Calculations on MgSnTe2 in R-3m, No. 166 (under 2 GPa) with PBEsol yield a theoretical band gap of 0.00 eV.

With WC, we obtain for Ca2AgSi in Fm-3m, No. 225 (remark: without LO-TO splitting) a maximum zone-center phonon frequency (no LO-TO splitting) of 222 cm⁻¹.

Calculations on Mo2Al3 in Fdd2, No. 43 (cell parameters taken from Nb2Al3) with r2SCAN yield a mean nearest-neighbour (NN) spacing of 2.663 Å and a ⟨dNN⟩ (Mo site, 13-fold coordination) of 2.939 Å.

With BEEF-vdW, we obtain for anatase hafnia (-1% strain applied along the [001] axis) a strain energy per atom of 0.682 meV atom⁻¹ and an axial stress under uniaxial loading (tensile positive) of -1.395 GPa.

Calculations on Ag6S2Se in I4/mmm with PET-OMat-S (machine-learned potential) yield a volume of 20.9 Å^3/atom.

With r2SCAN, we obtain for InAl2P3 in P3m1, No. 156 ((0001) in-plane biaxial strain of -0.5%) a theoretical direct band gap of 2.442 eV.

Calculations on L12 Ni3Ge in Pm-3m (-4.5% biaxial strain in the (111) plane) with CHGNet 0.3.0 (machine-learned potential) yield a minimum optical phonon frequency ω_min at the Γ point (imaginary modes negative) of 26.71 cm⁻¹.

Calculations on Cu2CdPbS2Se2 in C2 with r2SCAN+SOC yield a near-Fermi-level density of states (DOS, window half-width ≈ 0.2 eV) of 0.210 states/eV per atom.

Calculations on Ru5Ge in P2/m, No. 10 with HSE06 yield a volume of 13.6 Å^3/atom.

With PET-MAD-S 1.6+D3(BJ) (machine-learned potential), we obtain for BaGa2H6 in R3m a minimum optical phonon frequency ω_min at the Γ point (imaginary modes negative) of -329.4 cm⁻¹.

Calculations on FeRh2In in P4/mmm, No. 123 (-4.5% strain applied along the [100] axis) with r2SCAN yield a total magnetic moment per atom of 1.15 μB/atom.

With DD-r2SCANH, we obtain for magnesium cyanamide in R-3m, No. 166 (+1% strain applied along the [0001] axis) a theoretical direct band gap of 7.324 eV.

With HSE06, we obtain for Sn2Se in P63/mmc a volume of 26.2 Å^3/atom.

With PET-OMat-S (machine-learned potential), we obtain for indium(I) selenide in Cmcm, No. 63 a volume of 28.7 Å^3/atom.

Calculations on Na4ZnAs2 in R-3m (-0.8% biaxial strain in the (0001) plane) with PBEsol (remark: without LO-TO splitting) yield a maximum zone-center phonon frequency (no LO-TO splitting) of 332 cm⁻¹.

With SOGGA, we obtain for BiSc3In2N6 in P3m1 a reciprocal of the direction-averaged inverse hole effective mass of 0.558 m₀.

With HSE06, we obtain for Pb7SnSe8 in Fm-3m, No. 225 a theoretical direct band gap of 0.334 eV.

With HSE06, we obtain for chromium diboride in R-3m, No. 166 (cell parameters taken from MoB2) a near-Fermi-level density of states (DOS, window half-width ≈ 0.2 eV) of 0.286 states/eV per atom.

Calculations on ordered Ta0.25Nb0.75AsP in P1, No. 1 with PBEsol yield a modulus of rigidity (Hill average) of 101.5 GPa, a polycrystalline Young's modulus (Hill) of 248.9 GPa, an ω_max(Γ) of the simulation cell of 373.2 cm⁻¹, a mixing energy relative to NbAsP and TaAsP in the C2/m structure of -0.429 meV atom⁻¹, a νH of 0.226 and an isotropic aggregate VP of 6.267 km/s.

With HSE06, we obtain for Sn4Se7S in R3m a density of 5.495 g/cc, a mean nearest-neighbour (NN) spacing of 2.667 Å, an a-axis length of 7.650 Å, a lattice constant c of 18.95 Å, an average distance from S to its 3 nearest neighbors of 2.595 Å and an average distance from Se to its 3 nearest neighbors of 2.706 Å.

With r2SCAN, we obtain for NaBaSeF in P4/nmm, No. 129 a theoretical band gap of 3.44 eV.

With vdW-DF3-opt1, we obtain for CuTl2PSe2 in I-4m2, No. 119 an enthalpy of formation of -0.03 eV atom⁻¹.

With r2SCAN, we obtain for Ti3Cr2 in R-3m, No. 166 (cell parameters taken from Ti3Mo2) a theoretical band gap of 0.00 eV.

Calculations on Ni3In2Sn in P6/mmm, No. 191 with SCAN+rVV10 yield a volume of 16.6 Å^3/atom.

Calculations on InAsS3 in Cmc21, No. 36 with rVV10 yield a reciprocal of the direction-averaged inverse hole effective mass of 0.800 m₀.

Calculations on SrLaAu2Ga2 in P-3m1, No. 164 with MACE-MPA-0 (machine-learned potential) yield a bulk modulus B of 49 GPa.

Calculations on RbScTe2 in P63/mmc, No. 194 with LDA yield an enthalpy of formation of -1.27 eV atom⁻¹.

Calculations on Nb6C2ON3 in Cm, No. 8 ((001) in-plane biaxial strain of +2.4%) with r2SCAN yield a volume of 12.1 Å^3/atom.

Calculations on PbZn4SeTe4 in I4/mmm with PET-MAD-S 1.6 (machine-learned potential) yield a minimum optical phonon frequency ω_min at the Γ point (imaginary modes negative) of -67.53 cm⁻¹.

With LDA, we obtain for Bi2Ir in Fm-3m a near-Fermi-level density of states (DOS, window half-width ≈ 0.2 eV) of 0.519 states/eV per atom, a mean Fermi speed of 7.634 10⁵ m/s, a modulus of rigidity (Hill average) of 37.03 GPa, a polycrystalline Young's modulus (Hill) of 100.7 GPa, a C11 of 198.6 GPa and a C12 of 80.53 GPa.

Calculations on TiPdSi in P-6m2, No. 187 with r2SCAN yield a volume of 14.6 Å^3/atom.

With HSE06+BSE, we obtain for YAlO3 in P3m1 (-3% biaxial strain in the (0001) plane, other dimensions held) a refractive index at λ = 589 nm from the Bethe–Salpeter equation of 2.011. Experimentally, unstrained YAlO3 (Pnma) has a refractive index of 1.95 (298 K, Ce-activated).